DFT results

transition-state theory on HSE06-D3(BJ)//r2SCAN+rVV10 predicts that the reaction O-H* + Si3H8 → O-SiH2(SiH3)* + SiH4 (first ligand exchange) on α-cristobalite SiO2(101) with 4.9 single silanols per nm² (1.63 nm² cell) (remark: r2SCAN+rVV10 missed its lab check on barriers) has a decadic logarithm of the rate of passage over the barrier (s⁻¹ per empty site) starting from gas at 1 Torr and 100 °C of -15.8, a decadic logarithm of the rate of passage over the barrier (s⁻¹ per empty site) starting from gas at 1 Torr and 200 °C of -12.4, a decadic logarithm of the rate of passage over the barrier (s⁻¹ per empty site) starting from gas at 1 Torr and 300 °C of -10.2, a decadic logarithm of the rate of passage over the barrier (s⁻¹ per empty site) starting from gas at 1 Torr and 400 °C of -8.6, a log10(k/s⁻¹) from the adsorbed state at 100 °C of -11.9 and a log10(k/s⁻¹) from the adsorbed state at 200 °C of -6.9.
transition-state theory on rev-vdW-DF2//r2SCAN+rVV10 gives the etch step (*Ge)2(*GeH)Ge(SH) + HBr(g) → (*Ge)2(*GeH)GeBr + H2S(g) (HBr replacing SH) on SH/H-terminated Ge(100)-(2×1) (one of each per dimer, all SH on one side of the row) (at the Ge coordinated before reaction to one S (2.27 Å) and three Ge (2.45, 2.46, 2.51 Å), the 2.27 Å bond breaking, 1.28 nm² cell) (remark: r2SCAN+rVV10 missed its lab check on barriers) a log base 10 of the number of barrier crossings per second per open site from the gas at 25 °C and 1 Torr of -1.0, a log base 10 of the number of barrier crossings per second per open site from the gas at 250 °C and 1 Torr of 0.3, a log base 10 of the number of barrier crossings per second per open site from the gas at 600 °C and 1 Torr of 1.1, a log10(k/s⁻¹) for barrier crossing from the adsorbed state at 25 °C of 3.0, a log10(k/s⁻¹) for barrier crossing from the adsorbed state at 250 °C of 7.0 and a log10(k/s⁻¹) for barrier crossing from the adsorbed state at 600 °C of 9.1.